First-principles data

formula	space group	case	method	remark	result
rhombohedral ZnInGaO4	R3m, No. 160	O vacancy, ordered configuration, O site (1 Ga, 3 In neighbors), charge state q = 0, isotropic average	HSE06 (partly with r²SCAN force constants) + T-matrix and Boltzmann transport	the same calculation in r2SCAN missed its lab check; the real, disordered material conducts heat much less well; a lower structure may have been missed; this charge state may not be the stable one	lattice thermal conductivity at 300 K for a defect concentration of 1 × 10¹⁷ cm⁻³ 25.4 W/m-K; 300 K lattice thermal conductivity at a defect density of 1E18 cm-3 25.2 W/m-K; kL (300 K, defect conc. 1e19 cm⁻³) 23.9 W/m-K; lattice thermal conductivity at 300 K for a defect concentration of 1 × 10²⁰ cm⁻³ 18.4 W/m-K; κL at 300 K with 1 × 10²¹ defects/cm³ 9.80 W/m-K
gas-phase reaction SeHBr → SeH + Br	-	-	a collision-limit estimate on ωB97M-V//PBE0-D3(BJ)	not checked against measurements	log10 of an upper bound on the high-pressure rate constant in s⁻¹ at 200 °C -6.4; log10 of an upper bound on the high-pressure rate constant in s⁻¹ at 300 °C -2.6; log10 of an upper bound on the high-pressure rate constant in s⁻¹ at 400 °C 0.0